Calculated properties

Experimentally, ZnP2 (α, P41212) has a Debye temperature of 465 K. When ZnP2 [Pna21] is calculated with SevenNet-0 (machine-learned potential), the Debye temperature ΘD from the average sound velocity is 247.0 K.

We ran GGA-PBEsol on Li4Cs2AsSb [Pmm2, #25] and found that its Debye temperature ΘD from the average sound velocity is 188.7 K.

When AlZn2Ti3 [Cmmm, #65] is calculated with GGA-PBEsol, the Debye temperature ΘD from the average sound velocity is 408.8 K.

We ran GGA-PBEsol on Al2Cu3Ru [Cmmm, #65] and found that its Debye temperature ΘD from the average sound velocity is 441.8 K.

When YMgTlCl6 [P312, #149] is calculated with GGA-PBEsol, the Debye temperature ΘD from the average sound velocity is 162.6 K.

When MoNb3CN2 [Imm2, #44] is calculated with GGA-PBEsol, the Debye temperature ΘD from the average sound velocity is 654.9 K.

When Nb2TiSrO8 [C2/m, #12] is calculated with GGA-PBEsol, the Debye temperature ΘD from the average sound velocity is 352.6 K.

We ran PET-OMat-S (machine-learned potential) on NaCu2Ag3Cl6 [C2] and found that its Debye temperature ΘD from the average sound velocity is 129.1 K.

When GaMgTlCl6 [P312, #149] is calculated with GGA-PBEsol, the Debye temperature ΘD from the average sound velocity is 182.2 K.

When GaCsPH [P3m1, #156] is calculated with GGA-PBEsol, the Debye temperature ΘD from the average sound velocity is 280.5 K.

When Zn2AgMg [I4/mmm, #139] is calculated with HSE, the Debye temperature ΘD from the average sound velocity is 238.6 K.

We ran AM05 on ZnCu2I4 [P-42m, #111] and found that its Debye temperature ΘD from the average sound velocity is 159.3 K.

We ran SG4 on CdCaOTe [P6_3mc, #186] and found that its Debye temperature ΘD from the average sound velocity is 241.7 K.

When Pb2BO3Br [P321] is calculated with GGA-PBEsol, the Debye temperature ΘD from the average sound velocity is 186.8 K.

We ran GGA-PBEsol on CdCuLu [P6_3/mmc, #194] and found that its Debye temperature ΘD from the average sound velocity is 204.9 K.

When Mg2CdZnTe4 [I-42m] is calculated with HSE, the Debye temperature ΘD from the average sound velocity is 191.9 K.

We ran r²SCAN on MgPd2Ga [P4/mmm] (remark: doubtful: it relaxed to a cell whose proportions differ from the given one's by over 8%) and found that its Debye temperature ΘD from the average sound velocity is 273.0 K.

When InPdAgLa [R3m, #160] is calculated with GGA-PBEsol, the Debye temperature ΘD from the average sound velocity is 203.9 K.

We ran GAM on AgRbCs4O2Te [P4/mmm, #123] and found that its Debye temperature ΘD from the average sound velocity is 123.3 K.

When ZrMoPt4 [Pmmm] is calculated with GGA-PBEsol, the Debye temperature ΘD from the average sound velocity is 340.0 K.

We ran PET-OMat-S (machine-learned potential) on Zn4W2TiSc5 [I4mm, #107] and found that its Debye temperature ΘD from the average sound velocity is 280.6 K.

When ZnCdMg2Se4 [P-4m2, #115] is calculated with GGA-PBEsol, the Debye temperature ΘD from the average sound velocity is 224.4 K.

We ran HSE on ScLuSe2 [P4/mmm, #123] and found that its Debye temperature ΘD from the average sound velocity is 260.7 K.

When Ag2PS3 [Imm2] is calculated with HSEsol, the Debye temperature ΘD from the average sound velocity is 238.8 K.